According to HSE06 hybrid DFT, Ba3Pb2(BO3)3Cl (C2221) has a computed least direct gap of 4.41 eV.
According to HSEsol, CsEr$_{2}$Ag$_{3}$Te$_{5}$ (Cmcm, #63) (remark: 4f levels left out) has a computed least direct gap of 1.68 eV and a computed band gap with spin-orbit coupling of 1.39 eV.
At the HSE06 hybrid DFT level, InAlO$_{3}$ (P6$_{3}$/mmc, #194) shows a computed least direct gap of 4.44 eV, a computed band gap with spin-orbit coupling of 4.11 eV, a density of 5.83 g/cm³ and an energy above competing phases of 36 meV/atom.
At the HSE06 hybrid DFT level, LiMgAlMo$_{3}$O$_{12}$ (R-3, #148) shows a computed least direct gap of 5.60 eV, a computed band gap with spin-orbit coupling of 5.50 eV, a density of 3.36 g/cm³ and an energy above competing phases of 5 meV/atom.
At the HSE06 hybrid DFT level, LiVCl$_{4}$ (P2/c, #13) shows a computed least direct gap of 2.65 eV.
At the HSE06 hybrid DFT level, CaThNb2O8 (C2) shows a computed least direct gap of 5.50 eV.
According to HSE06 hybrid DFT, Ag$_{2}$SnTe$_{2}$Se (Cmc2$_{1}$, #36) has a computed least direct gap of 0.53 eV.
At the HSE06 hybrid DFT level, Sr$_{6}$GaN$_{5}$ (P6$_{3}$/mcm, #193) shows a computed least direct gap of 1.17 eV.